DFT results

- Y at the bcc Mo Σ5 (210)[001] symmetric tilt GB, one solute atom per 0.89 nm²: RPBE (remark: the same calculation in r2SCAN missed its lab check) segregation energy from a substitutional site in bulk Mo (negative if bound) (most stable site) -1.42 eV
- phosphorus at the coincidence-lattice interface of molybdenum (110) with the nitrogen-terminated (0001) face of WC-type TaN, one solute atom per 1.05 nm², matched at 15:14 surface cells, rotated by 0.4°, TaN strained by 1.4% and -0.7%: RPBE (remark: not checked against measurements; an idealized interface, with no sites tried inside the TaN) segregation energy from a substitutional site in bulk Mo (negative if bound) (most stable site) -0.55 eV
- Ag segregant at the N-terminated Mo(110)/TiN(111) coincidence interface, one solute atom per 0.98 nm², matched at 14:13 surface cells, rotated by 0.8°, TiN strained by 0.2% and -2.7%: PBEsol (remark: not checked against measurements; an idealized interface, with no sites tried inside the TiN) segregation energy from a substitutional site in bulk Mo (negative if bound) (most stable site) -0.49 eV